First-principles data

| Crystal | Space group | System | Functional | Remark | Result |
|---|---|---|---|---|---|
| Ni3PdP2 | P-62m | - | DFT (r2SCAN) | - | G-modulus 37 GPa; E 104 GPa |
| Mn2TiO6 | Pnc2 | - | r²SCAN+U | - | E(lowest non-altermagnetic order) − E(lowest altermagnetic order) -2.9 meV per magnetic atom |
| Hf2PS2 | P63/mmc, #194 | - | r²SCAN+rVV10 | - | magnetization M 0.0 μB/atom |
| V2AuGe | P4 | - | DFT (r2SCAN) | - | ρ 10.14 g/cc; signed distance to the hull of all other phases (positive above) 100 meV per atom; cohesive energy (E_coh) 4.39 eV atom⁻¹; density of states at the Fermi energy 0.49 per eV per atom |
| HgBeSe2 | P3121, #152 | - | r²SCAN+rVV10 | - | theoretical smallest valence-to-conduction band separation at the same k-point 1.26 eV |
| FeRuRhSn | F-43m, #216 | - | DFT (r2SCAN) | - | ρ 10.54 g/cc; signed distance to the hull of all other phases (positive above) -1 meV per atom; cohesive energy (E_coh) 5.17 eV atom⁻¹; density of states at the Fermi energy 0.52 per eV per atom |
| Ag2CdSiSeS3 | Cm, #8 | - | DFT (r2SCAN) | - | ρ 4.79 g/cc; signed distance to the hull of all other phases (positive above) 25 meV per atom; cohesive energy (E_coh) 3.39 eV atom⁻¹ |
| Al2VO4 | P4122, #91 | - | hybrid DFT (HSE06) | - | magnetization M 0.0 μB/atom |
| CuPtO2 | I4122, #98 | - | r²SCAN+U | - | theoretical smallest valence-to-conduction band separation at the same k-point 1.12 eV |
| Zr6MnRu3Ga2O2 | Imm2, #44 | - | r²SCAN+DMFT at 600 K with a fixed double counting, paramagnetic | - | theoretical paramagnetic-phase band gap from dynamical mean-field theory 0.0 eV; DMFT instantaneous local magnetic moment 2.57 μB; long-time local moment from DMFT 1.56 μB |
| Mn3RuSi | P4/nmm, #129 | - | DFT (r2SCAN) | the magnetic order is undecided | largest atomic magnetic moment 3.83 μB; magnetization 0.04 T; abs((N_↑ − N_↓)/(N_↑ + N_↓)) at E_F 37 %; lowest energy among non-FM spin configurations, referenced to FM -288 meV per magnetic atom |
| Fe4VSe5 | C2/m, #12 | - | r²SCAN+rVV10 | - | ρ 5.36 g/cc; signed distance to the hull of all other phases (positive above) 207 meV per atom; cohesive energy (E_coh) 4.13 eV atom⁻¹; density of states at the Fermi energy 0.65 per eV per atom |
| CuNbCO5 | C2/c, #15 | - | r²SCAN+rVV10 | - | ΔH_f -1.8 eV atom⁻¹ |
| W3O5 | Pnma | - | hybrid DFT (HSE06) | - | V/N 13 Å^3/atom |
| FeScTiO5 | P-1, #2 | - | r²SCAN+U | - | magnetization M 0.0 μB/atom |
| chalcopyrite BeSiN2 | - | - | diffusion Monte Carlo on cohesion (with LDA's fixed nodes, against r²SCAN) | - | change in cohesive energy on going from DFT to diffusion QMC -0.04 eV atom⁻¹ |
| CuAuSe | P21/m, #11 | - | r²SCAN+rVV10 | - | ΔH_f -0.1 eV atom⁻¹ |
| 6H-perovskite Ba3BiIr2O9 | - | - | DFT (r2SCAN) | - | magnetization M 0.0 μB/atom |
| PrCu3ScTc3O12 | R-3, #148 | - | r²SCAN+U+rVV10 | 4f moments left out | magnetization allowing for noncollinear spins 0.19 T; net moment per magnetic atom from an unconstrained noncollinear calculation 0.58 μB |
| Sc3NbFe6Al2 | P3m1, #156 | double counting: fixed, bands: pbesol, kelvin: 600 | PBEsol+DMFT at 600 K with a fixed double counting, paramagnetic | - | theoretical paramagnetic-phase band gap from dynamical mean-field theory 0.0 eV; m*/m_band (DMFT) 2.70; γ per formula unit (DMFT) 220.5 mJ/(mol K²); largest long-time local moment (z component, paramagnetic DMFT) 1.10 μB; largest single-axis instantaneous local moment from dynamical mean-field theory 2.07 μB |
| Bi2MnHfS6 | P21/c, #14 | - | r²SCAN+rVV10 | - | V/N 23 Å^3/atom |
| Zn2CoF6 | Pbcn, #60 | - | r²SCAN+U | - | theoretical smallest valence-to-conduction band separation at the same k-point 3.61 eV |
| CdGa6GeAs8 | F-43m, #216 | - | DFT (LDA) | - | V/N 23 Å^3/atom |
| ZrTiVMn3 | R3m, #160 | - | DFT (r2SCAN) | - | ΔH_f -0.2 eV atom⁻¹ |
| BaMgS2 | Pnma, #62 | - | r²SCAN+rVV10 | - | V/N 25 Å^3/atom |
| CsInSiO4 | C2221, #20 | - | r²SCANh | - | theoretical VBM–CBM gap 4.3 eV |
| Ba3O2(O2) | Cmcm, #63 | - | DFT (r2SCAN) | - | ΔH_f -2.4 eV atom⁻¹ |
| AcFeNiGe2 | I-4m2, #119 | double counting: fixed, bands: r2scan, kelvin: 600 | r²SCAN+DMFT at 600 K with a fixed double counting | - | magnetic-ion character at the poorer band edge in DMFT, set to 0 if gapless or if a wide band determines the gap 0.00 % |
| MgGe2Se5 | C2, #5 | - | r²SCAN+rVV10 | - | V/N 25 Å^3/atom |
| TaOsC | P3, #143 | - | DFT (r2SCAN) | - | ρ 17.47 g/cc; signed distance to the hull of all other phases (positive above) 35 meV per atom; cohesive energy (E_coh) 8.32 eV atom⁻¹; density of states at the Fermi energy 0.41 per eV per atom |
| Li2Co | R-3m | - | DFT (r2SCAN) | - | ρ 3.08 g/cc; signed distance to the hull of all other phases (positive above) 174 meV per atom; cohesive energy (E_coh) 2.45 eV atom⁻¹; density of states at the Fermi energy 0.41 per eV per atom |
| CaAl2O4 | Cmcm, #63 | - | DFT (r2SCAN) | - | magnetization M 0.0 μB/atom |